Computed values

r²SCAN predicts that hexagonal PtCaP(11-20) surface (No. 194) (film thickness 4.0 Å) has a nearest-neighbor distance averaged over all atoms of 2.462 Å, a film thickness (nucleus to nucleus) of 2.698 Å and a shortest interatomic distance of 2.251 Å.

GGA-PBEsol gives a (110) thin film of AlAu2Ti (~9 Å thick, outermost Al replaced by In) a nearest-neighbor distance averaged over all atoms of 2.708 Å, a separation of the outermost nuclei along the surface normal of 7.669 Å and a nearest-neighbor distance between a substituted site and the rest of the film of 2.899 Å.

GGA-PBEsol gives tetragonal InPt2U2(100) surface (No. 127) (film thickness 3.8 Å) (remark: not the ground state) a nearest-neighbor distance averaged over all atoms of 2.736 Å, a film thickness (nucleus to nucleus) of 2.261 Å and a shortest interatomic distance of 2.714 Å.

r²SCAN predicts that rhombohedral Al4CuNi2(11-20) surface (No. 160) (film thickness 5.5 Å) has a nearest-neighbor distance averaged over all atoms of 2.379 Å, a film thickness (nucleus to nucleus) of 4.349 Å and a shortest interatomic distance of 2.297 Å.

r²SCAN gives trigonal Ga2MnMo3C2(11-20) surface (No. 156) (film thickness 4.5 Å) a nearest-neighbor distance averaged over all atoms of 2.158 Å, a film thickness (nucleus to nucleus) of 3.347 Å and a shortest interatomic distance of 1.933 Å.

r²SCAN predicts that tetragonal Rh5Y4Sr(110) surface (No. 123) (film thickness 4.8 Å) has a nearest-neighbor distance averaged over all atoms of 2.720 Å, a film thickness (nucleus to nucleus) of 3.029 Å and a shortest interatomic distance of 2.582 Å.

r²SCAN predicts that tetragonal Al2Rh2Sr(100) surface (No. 129) (film thickness 6.5 Å) has a nearest-neighbor distance averaged over all atoms of 2.581 Å, a film thickness (nucleus to nucleus) of 4.484 Å and a shortest interatomic distance of 2.393 Å.

r²SCAN gives orthorhombic NiV5(010) surface (No. 65) (film thickness 6.0 Å) a nearest-neighbor distance averaged over all atoms of 2.459 Å, a film thickness (nucleus to nucleus) of 3.921 Å and a shortest interatomic distance of 2.457 Å.

GGA-PBEsol gives tetragonal CdCoMnSi(110) surface (No. 99) (film thickness 7.8 Å) a nearest-neighbor distance averaged over all atoms of 2.420 Å, a film thickness (nucleus to nucleus) of 6.240 Å and a shortest interatomic distance of 2.228 Å.

GGA-PBEsol gives hexagonal FeZrSb(11-20) surface (No. 186) (film thickness 8.6 Å) (remark: doubtful) a nearest-neighbor distance averaged over all atoms of 2.562 Å, a film thickness (nucleus to nucleus) of 6.818 Å and a shortest interatomic distance of 2.492 Å.

GGA-PBEsol gives tetragonal ZnPd2Fe(110) surface (No. 123) (film thickness 7.8 Å) a nearest-neighbor distance averaged over all atoms of 2.560 Å, a film thickness (nucleus to nucleus) of 6.154 Å and a shortest interatomic distance of 2.498 Å.

r2SCAN+D3(BJ) gives a two-dimensional crystal of monoclinic Nb2PtS6 (No. 12) (layer count 2) a nearest-neighbor distance averaged over all atoms of 2.397 Å, a separation of the outermost nuclei along the surface normal of 9.498 Å and a mean interlayer distance of 5.868 Å.